DFT results

Calculations on the aqueous cleavage of the Si-O bond of Si(OH)2-O in the ring Si(OH)2O(Si(OH)2O)2 (a cluster model of strained SiO2) by water (helped by H3PO4) (3 further explicit waters, etchant at 1 mol/L, an alternative to the lowest path found, direct path with no adduct) with ωB97M-V/SMD//B3LYP-D4 (remark: this method missed its lab check) yield a Gibbs free energy barrier at 25 °C (largest rise from the reactants or any preceding minimum) of 86.3 kJ mol⁻¹.

Calculations on scission of surface-bound CNH into surface-bound NH and a carbon adatom on the Al/Rh termination of RhAl(110) with harmonic transition-state theory on optB88-vdW//rev-vdW-DF2 (remark: the same calculation in rev-vdW-DF2 missed its lab check on barriers) yield a decadic logarithm of the forward rate coefficient in s⁻¹ at 200 °C of -9.2, a decadic logarithm of the forward rate coefficient in s⁻¹ at 300 °C of -5.8, a decadic logarithm of the forward rate coefficient in s⁻¹ at 400 °C of -3.3 and a base-10 logarithm of the per-site reverse rate constant in s⁻¹ at 300 °C and unit coverages of 1.8.

With transition-state theory on optB88-vdW//r²SCAN+rVV10, we obtain for bis(cyclopentadienyl)ruthenium adsorbed on a full inhibitor layer of 3-hexyne (bound by hexyne → C6H9* + ½ H2; 2.7 per nm²), less one molecule per cell, on clean Cu(111) surface (1.48 nm² cell) (remark: not checked against measurements; with estimated vibrations) an Arrhenius activation energy of molecular desorption at 250 °C of 0.88 eV, a log10 k_des (k_des in s⁻¹) for desorption of the intact molecule at 150 °C of 5.8, a log10 k_des (k_des in s⁻¹) for desorption of the intact molecule at 250 °C of 7.8 and a log10 k_des (k_des in s⁻¹) for desorption of the intact molecule at 350 °C of 9.2.

Calculations on the Mo(CO)4* fragmentation step giving Mo(CO)3* + CO* on an Mo(111) slab with optB88-vdW//rev-vdW-DF2 (remark: the same calculation in rev-vdW-DF2 missed its lab check) yield a forward barrier Ea,fwd, referenced to the adsorbed reactant of 0.05 eV.

Calculations on a short-circuited SrRuO3/PbTiO3/SrRuO3 (001) capacitor with a tetragonal P4mm film and SrO-terminated electrodes (17 cation planes thick, ending in TiO2, at -3% biaxial strain, cubic perovskite SrRuO3 strained to fit the film, abrupt single-domain model, planes counted from the interface that the polarization points away from) with r²SCAN+rVV10 (remark: not checked against measurements) yield a polar cation–anion offset (out of plane, cation plane no. 13) of 0.39 Å, a polar cation–anion offset (out of plane, cation plane no. 14) of 0.47 Å, a polar cation–anion offset (out of plane, cation plane no. 15) of 0.38 Å, a polar cation–anion offset (out of plane, cation plane no. 16) of 0.43 Å and a polar cation–anion offset (out of plane, cation plane no. 17) of 0.32 Å.

With r²SCAN+rVV10, we obtain for a freestanding (011)-oriented HfO2 thin film 8 cation layers thick, cut from the ferroelectric orthorhombic Pca2_1 phase (polar axis c, 1×2 cell, with 1 × (O²⁻ added on the positive face and O²⁻ taken off on the negative face) per 74 Å² cell) (remark: not checked against measurements) an effective coordination number CN_eff for cation plane 7, starting from the surface with positive polarization charge of 6.4 and an effective coordination number CN_eff for cation plane 8, starting from the surface with positive polarization charge of 5.0.

Calculations on gaseous ZrHCl (name: chlorohydridozirconium) with B2GP-PLYP-D3(BJ)//ωB97X-D3(BJ) (remark: the singlet is spin-contaminated, so the true gap is probably about twice this) yield a triplet-to-singlet electronic energy change of 0.14 eV.

Calculations on Si–C bond cleavage in the SiC or SiCO cluster model Si(OH)3-CH2SiH3 by OH⁻ in aqueous solution (6 further explicit waters, etchant at 1 mol/L, associative path) with ωB97M-V/SMD//B3LYP-D4 (remark: this method missed its lab check; B3LYP-D4 and ωB97M-V disagree, so the saddle may be misplaced) yield a gas-phase electronic energy component of the Gibbs free energy of activation at 25 °C of 78.1 kJ mol⁻¹, a ΔΔG‡_solv (continuum model, 25 °C) of 29.8 kJ mol⁻¹, a ZPE correction to the activation free energy at 25 °C of -2.4 kJ mol⁻¹, a thermal enthalpy term ΔH‡_therm of the Gibbs energy of activation at 25 °C of -2.3 kJ mol⁻¹ and an entropic barrier −TΔS‡ at 25 °C of 7.4 kJ mol⁻¹.

With DFT (PBEsol), we obtain for the [11-2] symmetric tilt Σ33(714) GB in body-centred cubic Ta (remark: not checked against measurements; may depend on the cell's size) a work of separation of 4.25 J/m^2.

With B2GP-PLYP-D3(BJ)//ωB97X-D3(BJ), we obtain for the gas-phase ion-pair dissociation e⁻ + GaCl2(OCH2CF3) → GaCl(OCH2CF3)⁺ (rearranged) + Cl⁻ + e⁻ (remark: not checked against measurements) a thermochemical onset at 0 K of 8.24 eV.

Calculations on Ru_i in Si (charge 0, spin 1, about Td symmetry, nucleus: Si with 4 Si at 2.33 to 2.35 Å, 4.79 Å from the atom with the most spin, mean of 4 alike) with PBEsol on HSE06 geometries (remark: the isotropic part lacks core polarization) yield an isotropic hyperfine interaction with the ²⁹Si nucleus of 3.55 MHz and a silicon-29 dipolar hyperfine coupling constant (A∥ − A_iso)/2 of 0.09 MHz.

With r²SCAN ΔSCF on r²SCAN+rVV10 geometries, we obtain for a C atom (in C6H18N3Ti; bonded to 3 H and N; C-N 1.44 Å) of the adsorbed product of the step Ti(NMe2)4 → Ti(NMe2)3* + NMe2* on clean Ru(0001) surface (coverage 0.99 per nm²) (remark: its lab check passed, but had no case like this; the product may have lower forms; the hole is probably overscreened in this small cell) a C 1s core-level binding energy relative to EF (calibrated against one experimental peak) of 285.56 eV.